magnesium lanthanum aluminum sulfide (MgLa<sub>3</sub>AlS<sub>7</sub>) (P6<sub>3</sub>), S-site Br (site 3 of 3), 1 in every 14 substituted; r²SCAN (remark: doubtful); M<sub>tot</sub> per cell 0.338 Bohr magnetons; maximum local spin moment 0.038 Bohr magnetons
rammelsbergite (NiAs<sub>2</sub>) (Pnnm), (100) surface, film 11.8 angstroms in thickness; r²SCAN; average nearest-neighbor distance 2.305 angstrom; film thickness (nucleus to nucleus) 11.27 angstrom; shortest interatomic contact 2.245 angstrom